Formula & Space group & Theory & E_f [eV per atom] \\
\hline
Cs2LiAlCl6 & P-3m1 & PET-OMat-S+D3(BJ) (machine-learned potential) & -2.13 \\